At the r²SCAN+U level, NiTiMoO6 (P2/c, No. 13) shows a maximum on-site magnetic moment of 1.69 μB, a saturation magnetization of 0.00 T and an energy advantage of parallel spin alignment over the best alternative arrangement of -9 meV per magnetic atom.

At the r²SCAN+rVV10 level, Mn6CN2 (Pnnm, No. 58) shows a maximum on-site magnetic moment of 2.91 μB, a saturation magnetization of 0.00 T, an absolute value of the spin polarization at E_F of 0.00 % and an energy advantage of parallel spin alignment over the best alternative arrangement of -53 meV per magnetic atom.

At the r²SCAN+U level, MnFeF5 (C2/c, No. 15) shows a maximum on-site magnetic moment of 4.14 μB, a saturation magnetization of 0.00 T and an energy advantage of parallel spin alignment over the best alternative arrangement of -86 meV per magnetic atom.

At the r²SCAN+U level, Sr3NiO4 (I4/mmm, No. 139) shows a maximum on-site magnetic moment of 1.67 μB, a saturation magnetization of 0.00 T and an energy advantage of parallel spin alignment over the best alternative arrangement of -44 meV per magnetic atom.